Computed values

With r²SCAN on r²SCAN+rVV10 geometries, we obtain for a C atom (bonded to 2 H, O and C; C-O 1.40 Å, C-C 1.52 Å) of intact adsorbed Ti(OEt)4 on hydroxylated (0001) surface of α-Al2O3 with a bridging OH density of 15.3 nm⁻² (coverage 0.73 per nm²) a Bader atomic charge q(C) in the electronic ground state of 0.56 e, a net Bader charge of the core-ionized carbon atom, core-hole charge included of -0.53 e and a number of electrons gained by the adsorbate on core-hole formation from Bader analysis, which overestimates the charge transfer of 0.12.
Calculations on a Si vacancy near the interface of SiO2 on 4H-SiC(1-100) (1.1 Å into the 4H-SiC from interface 2, at a site bonded to 3 C + 1 O) with HSE06 (remark: one site in one model; a metastable level; includes a wider rearrangement of the stack; its rebonding leaves an atom further out short of a bond; a broken-symmetry spin state; this method missed its lab check) yield an E_opt(-1 → -2) above EV of 4H-SiC of 2.62 eV, an E_rel (q: -1 → -2, after the vertical transition) of 0.35 eV, an E_opt(-2 → -1) above EV of 4H-SiC of 1.80 eV, an E_rel (q: -2 → -1, after the vertical transition) of 0.47 eV and a configuration coordinate displacement ΔQ for the -1/-2 transition of 1.2 amu^½ Å.
Calculations on one impact of a neutral 15 eV Ar atom on freestanding 1LG (incident along the normal, aimed at a point 0.1 Å from the highest C atom, on a line that passes 0.10 Å from C at the top and 1.36 Å from C at the top, slab at 0 K, depths below the host's highest atom, negative above it) with r²SCAN molecular dynamics (remark: one trajectory, not a mean) yield a projectile kinetic energy Ek at time 1.3 fs of 15.03 eV, a projectile kinetic energy Ek at time 8.9 fs of 14.82 eV, a projectile kinetic energy Ek at time 16.8 fs of 12.90 eV, a projectile kinetic energy Ek at time 28.6 fs of 3.23 eV, a projectile kinetic energy Ek at time 70.2 fs of 0.85 eV and a projectile kinetic energy Ek at time 98.8 fs of 0.96 eV.
With r2SCAN, we obtain for H interstitial in 3:1:2 (In:W:Zn) amorphous In-W-Zn oxide (mean over sites) (remark: a learned potential made the glass; not checked against measurements) an energy of a hydroxyl with two nearby trapped electrons relative to the hydride in charge state -1 of -0.52 eV.
With r²SCAN+rVV10//rev-vdW-DF2, we obtain for the reaction Ru(Me-amd)2(CO)2* → Ru(Me-amd)(CO)2* + Me-amd* on Ru(0001) precovered with 4.4 C2H5 per nm² (1.59 nm² cell, Me-amd: N,N'-dimethylacetamidinate) (remark: the same calculation in rev-vdW-DF2 missed its lab check on clean surfaces' barriers; the layer rearranges into a higher form than its reference, and a lower one may exist; the search may have missed a lower arrangement of the layer; the clean surface was searched harder than the layer; DFT didn't follow the whole path; it binds differently on the clean surface) a ΔETS relative to the clean surface (gas-phase reference for both) of 3.03 eV.
Calculations on the reaction N-GaMe2* + N2H4 → N-GaMe(NHNH2)* + CH4 (co-reactant's ligand exchange; following N-H* + GaMe3 → N-GaMe2* + CH4; the grafted Ga is bonded to one N and one NH2 of the surface) on GaN(10-10), with one NH2 on each top Ga and one H on each top N (0.99 nm² cell) with transition-state theory on r²SCAN+rVV10 (remark: this method missed its lab check on barriers) yield a log_10 k(100 °C) for barrier crossing by the adsorbed reactant (k in s⁻¹) of -11.8, a log_10 k(200 °C) for barrier crossing by the adsorbed reactant (k in s⁻¹) of -6.6, a log_10 k(300 °C) for barrier crossing by the adsorbed reactant (k in s⁻¹) of -3.1 and a log_10 k(400 °C) for barrier crossing by the adsorbed reactant (k in s⁻¹) of -0.7.
Calculations on C on O's site with added H near the interface of amorphous SiO2 on amorphous InGaZnO4 (model 2) (6.6 Å into the amorphous InGaZnO4 from interface 1) with HSE06 (remark: one site in one model; includes a wider rearrangement of the stack; an unsure charge correction; the defect moves or rebonds away from this site; its depth differs with its charge; not checked against measurements) yield an Eb(H) at constant q = +4 (vs. free H atom, Eb > 0 means bound) of 2.72 eV.
With PBE0-D3(BJ)/SMD//B3LYP-D4, we obtain for the oxidation by CH3C(O)OOH(aq) of the Si-C bond of the Si(OH)2F-CH3 cluster, a model of low-k organosilicate (3 further explicit waters, etchant at 1 mol/L, multistep oxidation) (remark: this method missed its lab check; the change with temperature is unreliable; B3LYP-D4 and ωB97M-V disagree, so the saddle may be misplaced) a log10 of the Eyring rate constant per bond (s⁻¹) at 80 °C and 1 M etchant of -7.4.
With LAK on r²SCAN geometries, we obtain for an O atom (bonded to 1 Ga and 2 Zn; 3.43 Å from the defect) at interstitial H (charge -1; as a hydroxyl; nearest metals Ga at 2.4 Å, Zn at 2.4 Å, Zn at 2.5 Å, Zn at 2.6 Å and Zn at 2.7 Å) in amorphous oxide of Ga and Zn in the atomic ratio 1:2 (remark: such values missed their lab check; a learned potential made the glass; metals trap two of the electrons, and in HSE06 such forms are almost never as stable as charge +1; the sign means little, as η is near 1) a nuclear quadrupole coupling constant C_Q of ¹⁷O of -4.10 MHz.
Calculations on an O atom (bonded to 2 Ga and 1 Zn; 2.64 Å from the defect) at an O vacancy holding two H (charge 0; as two H on metals; the missing O was bonded to 3 Ga; nearest metals Ga at 1.8 Å, Ga at 2.1 Å, Ga at 2.2 Å, Zn at 3.4 Å and Ga at 3.5 Å) in amorphous oxide of Ga and Zn in the atomic ratio 2:1 with HSE06 on r²SCAN geometries (remark: such values missed their lab check; a learned potential made the glass) yield a nuclear quadrupole coupling constant C_Q of ¹⁷O of -5.41 MHz.
With r²SCAN+rVV10//rev-vdW-DF2, we obtain for the reaction OC(O)CC(O)O* → CC(O)O* + CO2* on Ir(100) (remark: the same calculation in rev-vdW-DF2 missed its lab check) an activation energy from the adsorbed reactant of 1.27 eV.
With r²SCAN+rVV10, we obtain for the band of the antisymmetric N-H stretch of NH2 bonded to Hf (one mode per cell) at the reacting site before the step N-Hf(NH2)(NMe2)2* + NH3 → N-Hf(NH2)2(NMe2)* + HNMe2 (earlier: Hf(NMe2)4 binds at N-H and loses NMe2 as HNMe2, then NH3 replaces the grafted group's NMe2 with NH2, releasing HNMe2) on β-Si3N4(0001) with 6.0 NH2/nm² and 6.0 NH/nm² (1.5 nm² cell) (remark: such values missed their lab check in r2SCAN+rVV10) a harmonic frequency ω of 3556 cm^-1, a fundamental frequency in the Morse oscillator model of 3395 cm^-1 and a vibrational wavenumber in the harmonic approximation with hydrogen exchanged for deuterium of 2618 cm^-1.
Calculations on the gas-phase protolysis MoHCp(CO)3 + CH3OH → MoH(CH3O)(CO)3 + CpH with ωB97M-V//ωB97X-D3(BJ) (ωB97X-V for some structures) yield a quantum tunnelling correction factor at 100 °C from the Eckart model for the highest transition state of 1, a quantum tunnelling correction factor at 200 °C from the Eckart model for the highest transition state of 1, a quantum tunnelling correction factor at 300 °C from the Eckart model for the highest transition state of 1 and a quantum tunnelling correction factor at 400 °C from the Eckart model for the highest transition state of 1.
Calculations on a-In2O3 with interstitial F with HSE06 (remark: a learned potential made the glass; not checked against measurements; a lower hop is often missed; one hop doesn't show how mobile it is) yield a standard deviation across sites of the lowest single-hop activation energy of F, charge -1 of 0.38 eV.
With LC-ωPBE-D3(BJ)/SMD//B3LYP-D4, we obtain for Si-Ge bond breaking by OH⁻(aq) in SiGe modeled as a SiF3-Ge(SiH3)3 cluster (3 further explicit waters, etchant at 1 mol/L, associative path) (remark: this method missed its lab check; rough, as its top isn't a saddle; ωB97M-V's barriers for Ge and SiGe are far above those from measured etch rates) an activation free energy at 25 °C (largest rise from the reactants or any earlier minimum) of 46.1 kJ mol⁻¹ and a log10 of the Eyring rate constant per bond (s⁻¹) at 25 °C and 1 M etchant of 4.7.
Calculations on a single Au adatom on Co(0001) under 1.5% of biaxial compression with transition-state theory on r²SCAN+rVV10 with RPBE's prefactor (remark: not checked against measurements) yield a hop frequency per pathway in the easiest direction at 25 °C of 4e+10 s⁻¹.
With TASK, we obtain for near-interfacial V_In in an amorphous HfO2/In2O3 bilayer, both layers amorphous (3.0 Å into the amorphous In2O3 from interface 1) (remark: one site in one model; a metastable level in HSE06; the glass itself may hold the carrier; includes a wider rearrangement of the stack; the same calculation in HSE06 missed its lab check) an ε(+1/0) − E_VBM, a-In2O3 of 1.29 eV, an ε(0/-1) − E_VBM, a-In2O3 of 0.57 eV and an ε(-2/-3) − E_VBM, a-In2O3 of 0.38 eV.
With r²SCAN+rVV10//rev-vdW-DF2, we obtain for CH3C(CH2)NC(CH3)NCH(CH2)CH2 adspecies on the Al termination of NiAl(100) (remark: the same calculation in rev-vdW-DF2 missed its lab check) an energy of formation from CH4(g), NH3(g) and H2(g) of 5.29 eV.
Calculations on vacancy-assisted La migration in Mo2C (dimolybdenum carbide) (Pbcn, #60) (on Mo's site, paired with a vacancy of Mo, axes a < c < b) with RPBE on r²SCAN geometries (remark: not checked against measurements; activation energies built on it missed their lab check) yield a diffusion barrier along [20-1] of 4.56 eV, an upper bound on the 3D migration barrier of 4.74 eV and a highest transition-state energy among the impurity hops, referenced to the ground-state impurity–vacancy complex of 3.78 eV.
With r2SCAN, we obtain for a Ga atom (bonded to 4 O; to 5 O without the defect; 2.36 Å from the defect) at interstitial H (charge -1; as a hydroxyl; nearest metals Ga at 2.4 Å, Ga at 2.4 Å, In at 2.8 Å, Ga at 2.9 Å and Ga at 3.0 Å) in amorphous phase of In-Ga-Zn-O with 1:2:1 cation stoichiometry (remark: such values missed their lab check; a learned potential made the glass; it may ionize in a larger cell; metals trap two of the electrons, and in HSE06 such forms are almost never as stable as charge +1; includes a lasting rearrangement of the glass) a ⁷¹Ga quadrupolar coupling constant C_Q of 10.3 MHz and an EFG asymmetry parameter η of 0.22.
Calculations on C on O's site next to interstitial Na in α-quartz SiO2 (P3221) (charge 0, spin 1/2, about C1 symmetry, nucleus: Si with 3 O at 1.61 to 1.64 Å and 1 C at 1.82 Å, 1.82 Å from the atom with the most spin) with r²SCAN on HSE06 geometries yield a Voronoi spin population of the atom of 0.013 electrons.
With r²SCAN on HSE06 geometries, we obtain for substitutional W on the Hf site next to substitutional Mg on the Hf site (W_{Hf}–Mg_{Hf}) in HfZrO4 (HZO) (Pc, #7) (polar orthorhombic phase, Hf and Zr in alternate (001) planes, charge -2, spin 1, about C1 symmetry, nucleus: O with 1 W at 2.09 Å, 2 Zr at 2.16 to 2.25 Å and 1 Hf at 2.24 Å, 2.09 Å from the atom with the most spin) (remark: in a test radical the isotropic part was over 25% off the all-electron value) an isotropic ¹⁷O HFCC of -2.19 MHz and an axial component of the ¹⁷O hyperfine tensor, (A∥ − A_iso)/2 of 1.65 MHz.
Calculations on Si2H6 adsorbed on CsCl-type RuSi(110), Ru/Si termination, Si precoverage 14.4 nm⁻² (0.97 nm² cell) with RPBE//rev-vdW-DF2 (remark: the same calculation in rev-vdW-DF2 missed its lab check on clean surfaces; an adsorbate has partly split; it may split as it lands; it binds differently on the clean surface) yield a ΔΔE_ads vs. clean surface (positive = weaker binding) of 1.97 eV.
With PBEsol on r²SCAN+rVV10 geometries, we obtain for a wurtzite AlN(0001) capacitor with short-circuited Pt(111) electrodes (8 cation planes thick, fcc Pt strained to fit the film, abrupt single-domain model, with 1/3 N removed and 1/3 O added for each outermost cation at its top interface, at the bottom electrode) (remark: the same calculation in r2SCAN+rVV10 missed its lab check; an electrode reconstructed; includes any change in the interface's bonding) a ferroelectric modulation of the electron barrier height (polarisation away from minus towards the electrode) of -0.02 eV.